Formula & Case & Method & Remark & Result \\
\hline
hydroxylated α-Al2O3(0001), with 15.3 bridging OH per nm² & C atom (in C5HF6O2, which has no bond to the surface; bonded to H and 2 C) of reacted hexafluoroacetylacetone (enol) (split into C5HF6O2 (with no bond to the surface) and H (on O)), coverage 0.73 per nm² & PBEsol ΔSCF on r²SCAN+rVV10 geometries & its lab check passed, but had no case like this; other products may be lower & C 1s core-electron binding energy (CEBE) from the adsorbate-free substrate's vacuum level on a scale anchored to one measured line 288.99 eV \\
Hf_Pt in PtSi(011) (Si-terminated, site depth 4.0 Å) & unit cell with b < a < c & rev-vdW-DF2 & - & height of the hafnium atom over the uppermost atoms of the pristine surface -3.57 angstrom; Hf displacement from the ideal lattice site 0.46 angstrom; Hf–Si NN distance 2.59 angstrom; Hf–Pt NN distance 2.79 angstrom; Bader charge of the hafnium atom 1.44 e; largest host-lattice atomic displacement u$_{max}$ 0.33 angstrom \\